According to DFT (r2SCAN), VSi (space group F-43m) has a net magnetic moment of 0.50 μB/atom.
At the LAK level, NbTa2C3 (space group P-3m1) (remark: doubtful: it includes the strain energy of another functional's geometry) shows a formation energy of -0.66 eV/atom.
At the revTPSS level, rhombohedral Sb (space group R-3m) (at 3 GPa) (remark: doubtful) shows a density of states within about 0.2 eV of the Fermi level of 0.126 states/eV per atom.
According to DFT-PBE, InGaPSb (space group P3m1) (+1.6% (0001) biaxial strain, out-of-plane dimension fixed) has a mean distance to the nearest neighbour of 2.621 Å, a shortest distance from P to its first shell of neighbours of 2.590 Å and a longest distance from P to its first shell of neighbours of 2.590 Å.
At the DFT-PBE level, w-BN (+2% biaxial strain parallel to (10-10)) shows a lattice constant c of 4.309 Å, a density of 3.331 g/cm³, a mean distance to the nearest neighbour of 1.567 Å, a shortest distance from N to its first shell of neighbours of 1.567 Å, a longest distance from N to its first shell of neighbours of 1.617 Å and a strain normal to the (10-10) plane of -0.388 %. Experimentally, unstrained BN (wurtzite (B4), P63mc) has a = 2.55, c = 4.215 Å (X-ray powder diffraction). Experimentally, unstrained BN (wurtzite, P63mc) has a density of 3.49 g/cm³ (calculated from X-ray data).
At the DFT-PBEsol level, NaCuCl2 (space group Amm2) shows a mean electron effective mass of 0.29 m_e.
According to LAK, SmO (space group Fm-3m) (under an applied pressure of 3 GPa) has a net magnetic moment of 2.96 μB/atom.
According to DFT-PBEsol, GeSi7 (space group P-43m) (remark: doubtful: the gap is so narrow that the bands may be inverted) has a mean electron effective mass of 0.28 m_e.
At the PET-OMAD-S (machine-learned potential) level, Mg2PbSe2S (space group Cmc2_1) shows a volume of 28.0 Å³/atom.
At the PET-OMat-S (machine-learned potential) level, Mn2Ir2SnSi (space group Pmn2_1) shows a lowest optical phonon at the zone centre (negative if imaginary) of 56.72 cm⁻¹.
At the rev-vdW-DF2 level, ordered W0.75Mo0.25O2 (space group Imm2) shows a density of 9.266 g/cm³, a mean distance to the nearest neighbour of 2.043 Å, a lattice constant a of 2.829 Å, a lattice constant b of 20.05 Å, a lattice constant c of 4.900 Å and a mean distance from the O site to its 3 nearest neighbours of 2.048 Å.
At the DFT-PBE level, ordered InSb0.25As0.75 (space group P-43m) (+3% biaxial strain parallel to (001)) (remark: without LO-TO splitting) shows a highest zone-center phonon frequency of 184 cm-1.
According to WC, Fe8Co7Pt (space group P4/mmm) has a net magnetic moment of 2.16 μB/atom.
According to DFT (LDA), monoclinic Li2MnO3 (uniaxial strain ε = -1.6% along [010]) has a net magnetic moment of 0.00 μB/atom.
At the HSE06@PBE level, wurtzite MgTe (-4.5% (0001) biaxial strain, out-of-plane dimension fixed) shows a theoretical band gap of 3.57 eV. When unstrained MgTe (β, wurtzite, P63mc) is measured, the band gap is 3.49 eV (direct).
At the DFT-PBEsol level, CeNi5 (space group P6/mmm) (at 12 GPa, initial structure Imm2) shows a density of 9.702 g/cm³, a mean distance to the nearest neighbour of 2.418 Å and a shortest distance from Ni to another atom of 2.354 Å. As measured, CeNi5 (CaCu5 type, P6/mmm) at ambient pressure has a density of 8.75 g/cm³ (X-ray density from lattice constants).